First-principles data

N12-SX predicts that the (100) surface of LaIrPtSi2 [P4/nmm] (8.4 Å film) has a calculated E_gap of 0.00 eV. r2SCAN predicts that 4H-silver monoiodide [P6₃mc, #186] has a calculated E_gap of 2.03 eV. In the lab, AgI (phase not stated) shows a band gap of 2.7 eV (298 K). HSE06 gives Al₅NbTi₂(100) [I4/mmm, #139] (t_film = 7.8 Å) a calculated E_gap of 0.00 eV. HSE12 gives CsHg2InSe4 [I222] a calculated E_gap of 2.77 eV. HSE06 predicts that Ni (nickel) [R3̄m, #166] has a calculated E_gap of 0.00 eV. When Ni (Fm-3m) is measured, the band gap is 0 eV (a metal, no gap). HSE06 gives Cu₇Ag₂(110) [I4/mmm, #139] (t_film = 3.9 Å) a calculated E_gap of 0.00 eV. HSE06@PBE predicts that Rb₄GeO₄ [P1̄, #2] has a calculated E_gap of 4.23 eV. HSE06 predicts that SrGeV₂O₈(110) [C2/m, #12] (t_film = 9.2 Å) has a calculated E_gap of 4.32 eV. LDA predicts that ZnZr₆Sb₂ [P6̄2m, #189] has a calculated E_gap of 0.00 eV. HSE06@PBE predicts that Sn₂PbBaO₆ [P4/mmm, #123] has a calculated E_gap of 2.86 eV. HSE06 predicts that AlCu₃Ti₂(101̄0) [P6₃/mmc, #194] (t_film = 8.5 Å) has a calculated E_gap of 0.00 eV. HSE06@PBE predicts that ordered PbS₀.₂₅Te₀.₇₅(100) [C2/m, #12] (t_film = 21.8 Å) has a calculated E_gap of 1.16 eV. HSE06 gives AgPd₅ [C2/m, #12] a calculated E_gap of 0.00 eV. r²SCAN+SOC gives Nb4VC5 [C2/m] a calculated E_gap of 0.00 eV. r2SCAN gives a sheet of TiHf₃S₂Se₆ [C2/m, #12] (1L) a calculated E_gap of 0.45 eV. HSE06 predicts that Zn₂Au₅PdCa₈ [Fmm2, #42] has a calculated E_gap of 0.00 eV. HSE06 gives Fe2Nb2O7 [C2/m] (remark: doubtful: the run may have ended in a false, metastable or unconverged electronic or spin state) a calculated E_gap of 1.14 eV. HSE06+D3 predicts that a sheet of In₂Ca₂S₅ [P3̄m1, #164] (thickness of 2 layers) has a calculated E_gap of 1.77 eV. PBEsol predicts that Mn₅VNb₄ [P4/mmm, #123] has a calculated E_gap of 0.00 eV. PBEsol predicts that the (001) surface of V11Ir [Immm] (6.2 Å film) has a calculated E_gap of 0.00 eV. evGW0@PBEsol gives Sn₃TiO₈ [Immm, #71] a calculated E_gap of 4.08 eV. PBEsol+DMFT predicts that the (010) surface of CrIr5 [Cmmm] (11.4 Å film) has a calculated E_gap of 0.00 eV. HSE06 gives a (11-20) film of TaMo2C (about 8 Å thick (on the ordered crystal's own axes), with W for the outermost Mo) a calculated E_gap of 0.00 eV. HSE06 predicts that RuCa₂Si₂(010) [C2/m, #12] (t_film = 6.4 Å) has a calculated E_gap of 0.00 eV.